DFT results

r2SCAN+rVV10 predicts that the NdCd(100)/cesium sulfide (100) interface has a shortest distance across of 2.76 Å and an interface dipole of 2.83 eV.